Computed values

a bilayer of GaSe-type Ga2SeTe (Se-Ga-Ga-Te from the bottom) on GaSe-type Ga2SeTe (Te-Ga-Ga-Se from the bottom) in AbbA BccB stacking, sites lettered from the bottom, anions in capitals | rev-vdW-DF2 with spin-orbit coupling (remark: not checked against measurements) | vacuum-aligned VBM at Γ (upper-side vacuum) -4.981 eV | projected weight of the highest-energy valence band state on layer 1 from the bottom 0.00 % | projected weight of the highest-energy valence band state on layer 2 from the bottom 100 % | vacuum-aligned CBM at the Gamma point (top-side vacuum reference) -4.199 eV | contribution of layer 1 from the bottom to the conduction band minimum 47 % | contribution of layer 2 from the bottom to the conduction band minimum 53 %
bilayer of PtSSe (S-Pt-Se from the bottom) on PtSSe (Se-Pt-S from the bottom) in AcB CbA stacking, stacking notation starts at the bottom, capitals mark anions | rev-vdW-DF2 (remark: not checked against measurements) | valence band maximum with respect to the top-surface vacuum level -5.287 eV | energy of the conduction band bottom with the top-side vacuum level set to zero -4.515 eV
bilayer of HfSSe (S-Hf-Se from the bottom) in AbC AbC stacking, stacking notation starts at the bottom, capitals mark anions | rev-vdW-DF2 (remark: not checked against measurements) | valence band maximum with respect to the top-surface vacuum level -5.894 eV | energy of the conduction band bottom with the top-side vacuum level set to zero -5.255 eV
bilayer of GaSe-type GaInSe2 (Se-Ga-In-Se from the bottom) on ZrSe2 in AbC AbbA stacking, stacking listed bottom to top, anions in uppercase, layers strained to a common in-plane lattice constant | DFT (LDA) (remark: not checked against measurements) | valence band maximum with respect to the top-surface vacuum level -6.042 eV | energy of the conduction band bottom with the top-side vacuum level set to zero -5.617 eV
parallel AbC BcA-stacked bilayer PbBr2 (CdI2-type), stacking notation starts at the bottom, capitals mark anions | optB86b-vdW (remark: not checked against measurements) | valence band maximum with respect to the top-surface vacuum level -7.033 eV | energy of the conduction band bottom with the top-side vacuum level set to zero -4.332 eV
Janus monolayer SiGeTe2 of SnS type with Si–Te in the top sublayer and Ge–Te in the bottom sublayer, structural relaxation initialized in a polar state | DFT (LDA) (remark: not checked against measurements; another form is lower than the polar one) | valence band maximum with respect to the top-surface vacuum level -4.029 eV | energy of the conduction band bottom with the top-side vacuum level set to zero -3.660 eV
α-In2Se3-type monolayer of In2SSe2 (S-In-Se-In-Se from the bottom), reversed form (fourfold metal above) on the polar form's lattice, polar form being the one with its fourfold metal below | DFT-PBEsol (remark: not checked against measurements) | valence band maximum with respect to the top-surface vacuum level -5.208 eV | energy of the conduction band bottom with the top-side vacuum level set to zero -4.206 eV
monolayer MgCl2 on monolayer PtS2 (parallel, AbC BcA stacking), stacking listed bottom to top, anions in uppercase, layers strained to a common in-plane lattice constant | rev-vdW-DF2 with spin-orbit coupling (remark: not checked against measurements) | highest valence-band energy minus the top-side vacuum energy, at 0.30 of the way from the Γ point to the K point -6.326 eV | projected weight of the highest-energy valence band state on layer 1 from the bottom 97 % | projected weight of the highest-energy valence band state on layer 2 from the bottom 3 % | conduction band minimum (CBM) relative to the top-side vacuum level, at 0.46 of the way from Γ to M -4.671 eV | contribution of layer 1 from the bottom to the conduction band minimum 99 % | contribution of layer 2 from the bottom to the conduction band minimum 1 %
a bilayer of α-In2Se3-type Al2Se3 (fourfold side up) on α-In2Se3-type Al2Se3 (fourfold side down) in AbBcA BaCcB stacking, sites lettered from the bottom, anions in capitals | r2SCAN+rVV10 (remark: not checked against measurements) | VBM with respect to the top-side vacuum level (at 0.24 of the way from Γ to M) -4.876 eV | projected weight of the highest-energy valence band state on layer 1 from the bottom 59 % | projected weight of the highest-energy valence band state on layer 2 from the bottom 41 % | energy of the conduction band bottom at M with the top-side vacuum level set to zero -2.921 eV | contribution of layer 1 from the bottom to the conduction band minimum 27 % | contribution of layer 2 from the bottom to the conduction band minimum 73 %
a bilayer of SnSSe (Se-Sn-S from the bottom) on PtSe2 in AbC AbC stacking, sites lettered from the bottom, anions in capitals, strained to a common lattice | HSE06 on r2SCAN+rVV10 geometries (remark: not checked against measurements) | highest valence-band energy minus the top-side vacuum energy, at 0.33 of the way from the Γ point to the K point -6.288 eV | projected weight of the highest-energy valence band state on layer 1 from the bottom 86 % | projected weight of the highest-energy valence band state on layer 2 from the bottom 14 % | energy of the conduction band bottom at M with the top-side vacuum level set to zero -5.151 eV | contribution of layer 1 from the bottom to the conduction band minimum 6 % | contribution of layer 2 from the bottom to the conduction band minimum 94 %
6L MoS2 with AbA-BcB-CaC-AbA-BcB-AbA stacking, stacking notation starts at the bottom, capitals mark anions | HSE06 on r2SCAN+rVV10 geometries (remark: not checked against measurements) | vacuum-aligned VBM at Γ (upper-side vacuum) -5.746 eV | projected weight of the highest-energy valence band state on layer 1 from the bottom 0.00 % | projected weight of the highest-energy valence band state on layer 2 from the bottom 3 % | projected weight of the highest-energy valence band state on layer 3 from the bottom 15 % | projected weight of the highest-energy valence band state on layer 4 from the bottom 36 % | projected weight of the highest-energy valence band state on layer 5 from the bottom 37 %
bilayer of BiTeI (I-Bi-Te from the bottom) on BiTeI (Te-Bi-I from the bottom) in AbC AcB stacking, stacking notation starts at the bottom, capitals mark anions | HSE06 on r2SCAN+rVV10 geometries (remark: not checked against measurements) | highest valence-band energy minus the top-side vacuum energy, at 0.24 of the way from the Γ point to the K point -5.936 eV | projected weight of the highest-energy valence band state on layer 1 from the bottom 50 % | projected weight of the highest-energy valence band state on layer 2 from the bottom 50 % | vacuum-aligned CBM at the Gamma point (top-side vacuum reference) -3.958 eV | contribution of layer 1 from the bottom to the conduction band minimum 50 % | contribution of layer 2 from the bottom to the conduction band minimum 50 %
Janus monolayer PbSnSe2 of SnS type with Sn–Se in the top sublayer and Pb–Se in the bottom sublayer, structural relaxation initialized in a polar state | DFT (r2SCAN) (remark: not checked against measurements) | valence band maximum with respect to the top-surface vacuum level -4.812 eV | energy of the conduction band bottom with the top-side vacuum level set to zero -3.384 eV
bilayer of WSiGeN4 (N-Ge-N-W-N-Si-N from the bottom) on WSiGeN4 (N-Si-N-W-N-Ge-N from the bottom) in AbBcBbA BcCaCcB stacking, stacking notation starts at the bottom, capitals mark anions | DFT (LDA) (remark: not checked against measurements) | valence band maximum with respect to the top-surface vacuum level -5.011 eV | energy of the conduction band bottom with the top-side vacuum level set to zero -3.541 eV
bilayer of boron phosphide on WSSe (Se-W-S from the bottom) in AbA Ba stacking, stacking listed bottom to top, anions in uppercase, layers strained to a common in-plane lattice constant | optB86b-vdW (remark: not checked against measurements) | valence band maximum with respect to the top-surface vacuum level -5.325 eV | energy of the conduction band bottom with the top-side vacuum level set to zero -4.347 eV
an α-In2Se3-type monolayer of Ga2SSe2 (S-Ga-Se-Ga-Se from the bottom), relaxed from a polar start, fourfold metal below and sixfold above | HSE06 on r2SCAN+rVV10 geometries (remark: not checked against measurements) | VBM with respect to the top-side vacuum level (at 0.28 of the way from Γ to M) -6.484 eV | vacuum-aligned CBM at the Gamma point (top-side vacuum reference) -4.950 eV